First-principles data

Calculations on Ti2TaP6TeO24 [R3, rhombohedral] with r2SCANh yield a magnetic moment of 0.00 μB per atom. With r2SCAN+rVV10, we obtain for the (010) facet of LiAl5Sb4Te2 [Cm, monoclinic] a surface energy of 0.66 J/m². Calculations on Ba3PtO [Pm-3m, cubic] with r2SCAN+rVV10 yield a V/N of 29.0 A^3/atom. With RPBE, we obtain for the (01-18) surface of ScHfTi2N4 [R3m] a RPBE adsorption energy of H of -0.30 eV. With r2SCAN, we obtain for the (001) facet of TaZnGa2 [I-4m2, tetragonal] a surface energy of 1.66 J/m². Calculations on PaGe2 [Cmcm] with r2SCAN yield an average energy of a set of vacancies of 1.89 eV. With r2SCAN, we obtain for Ru2AlAs [P21, monoclinic] a shear modulus μ of 94 GPa and a tensile modulus of 242 GPa. Calculations on the (331) surface of PtPbBi [F-43m] with r2SCAN+rVV10 yield a surface energy of 0.66 J/m². With r2SCAN, we obtain for Mn8Pt7Be [I4/mmm, tetragonal] a largest local moment of 3.94 μ_B, a volume magnetization μ0M of 0.00 T, an absolute DOS spin polarization at EF of 0.00 % and a FM stabilisation energy against the most favourable competing order of -134 meV per magnetic atom. Calculations on Li6MgTe4 [P42/nmc, tetragonal] with mBJ yield a calculated minimum direct gap minus fundamental gap with the modified Becke–Johnson potential of 0.00 eV. With r2SCAN+rVV10, we obtain for GaAlO3 [Pna21, orthorhombic] a D_calc of 5.03 g/cm³, an energy relative to competing phases of 28 meV atom⁻¹ and an atomisation energy per atom of 5.80 eV atom⁻¹. With r2SCAN, we obtain for hexagonal GaN a D_calc of 6.11 g/cm³, an energy relative to competing phases of -646 meV atom⁻¹ and an atomisation energy per atom of 4.47 eV atom⁻¹. As measured, GaN (P63mc) has a density of 6.15 g/cm³ (298 K) and a cohesive energy of 4.53 eV per atom (wurtzite). With r2SCAN+rVV10, we obtain for the (11-20) surface of GeSi11C12 [P3m1] a semi-local DFT electron affinity (EA) of 4.50 eV and a depth of the valence band maximum below the vacuum level in semilocal DFT of 6.21 eV. Calculations on Y2Mo4O15 [P21/c, monoclinic] with r2SCAN yield an enthalpy of formation of -2.61 eV atom⁻¹. With r2SCAN, we obtain for La2CeYTi2O10 [Pm, monoclinic] a V/N of 14.8 A^3/atom. Calculations on CsTi2TaS6 [P-62m, hexagonal] with r2SCAN yield a D_calc of 3.79 g/cm³, an energy relative to competing phases of 3 meV atom⁻¹, an atomisation energy per atom of 5.13 eV atom⁻¹ and a total density of states (TDOS) at EF of 0.43 per eV per atom.